First-principles data

Hg2Zn3O5 in Pc by r2SCAN+rVV10 => formation energy per atom -1.16 eV atom⁻¹
Zr₃MoN₆ in Cmcm by DFT (r2SCAN) => average volume per atom 13.5 Å3/atom